amorphous Al<sub>2</sub>O<sub>3</sub> surface bearing 7.2 OH groups per nm², reaction O-H* + SiMe2(nOct)(NMe2) → O-SiMe2(nOct)* + HNMe2 (SiMe2(nOct)(NMe2) = (dimethylamino)dimethyl(octyl)silane), 2.22 nm² supercell, gas pressure 10 Pa / transition-state theory on HSE06-D3(BJ)//r2SCAN+rVV10 (remark: r2SCAN+rVV10 missed its lab check on sticking probabilities; a lower path may exist; crowded by its periodic images; one patch of a glass that a learned potential made; the slab has a lower form) / log10 of the net rate per site in s⁻¹ at 150 °C, ignoring competing reactions -0.9 / log10 of the net rate per site in s⁻¹ at 250 °C, ignoring competing reactions -0.9 / log10 of the net rate per site in s⁻¹ at 350 °C, ignoring competing reactions -1.7 / log10 of the net rate per site in s⁻¹ at 450 °C, ignoring competing reactions -2.2